Calculated properties

Calculations on Nb5TiCN5 (P3m1) with rev-vdW-DF2 yield an average DOS within approximately ±0.4 eV of the Fermi level of 0.419 states/eV per atom.
Calculations on cubic Y₃ScS₄ (#221) with r2SCAN yield an average DOS within approximately ±0.4 eV of the Fermi level of 0.478 states/eV per atom, a GH of 49.27 GPa, a Hill Young's modulus EH of 127.1 GPa, a highest Γ-point phonon frequency of the simulation cell of 314.1 cm-1, an E_mix (ref. ScS and YS, both Fm3̄m) of 24.97 meV atom⁻¹ and a polycrystalline Poisson's ratio ν (Hill average) of 0.290.
Calculations on monoclinic W₂Sn₂Te₅Se₃ (#6) with rVV10 yield an average DOS within approximately ±0.4 eV of the Fermi level of 0.397 states/eV per atom.
Calculations on orthorhombic LaPdHgGa₂ (#22) with LDA yield an average DOS within approximately ±0.4 eV of the Fermi level of 0.620 states/eV per atom.
Calculations on SnMo3Se8 (R-3) with r2SCAN yield an average DOS within approximately ±0.4 eV of the Fermi level of 0.305 states/eV per atom, a spin polarization around the Fermi energy of -1.42 % and a largest on-site spin moment of 1.737 μ_B.
With r2SCAN, we obtain for tetragonal HfTiTa₂Ge₂ (#107) an average DOS within approximately ±0.4 eV of the Fermi level of 0.494 states/eV per atom.
Calculations on orthorhombic ordered Al₀.₆₂₅In₀.₃₇₅ (#38) with r2SCAN (remark: doubtful: it relaxed to a cell whose proportions differ from the given one's by over 8%) yield an average DOS within approximately ±0.4 eV of the Fermi level of 0.413 states/eV per atom, a highest Γ-point phonon frequency of the simulation cell of 331.8 cm-1 and a ΔH_mix from the P63/mmc end members Al and In of 172.9 meV atom⁻¹.
Calculations on Ba2La2InGa3Al4 (I4mm) with SG4 yield an average DOS within approximately ±0.4 eV of the Fermi level of 0.722 states/eV per atom.
With HSE06, we obtain for cubic ordered NiSn₁.₂₅Ge₀.₇₅ (#215) (remark: doubtful) an average DOS within approximately ±0.4 eV of the Fermi level of 0.276 states/eV per atom.
Calculations on orthorhombic Nb₅Bi (#65) with r2SCAN+D3(BJ)-ATM yield an average DOS within approximately ±0.4 eV of the Fermi level of 0.753 states/eV per atom.
With r2SCAN+rVV10, we obtain for orthorhombic Sr₂CuO₃ (#71) an average DOS within approximately ±0.4 eV of the Fermi level of 0.119 states/eV per atom.
Calculations on tetragonal In₂Sc₅TiAg₄ (#139) with HISS yield an average DOS within approximately ±0.4 eV of the Fermi level of 0.430 states/eV per atom, a spin polarization around the Fermi energy of 4.43 % and a largest on-site spin moment of 1.753 μ_B.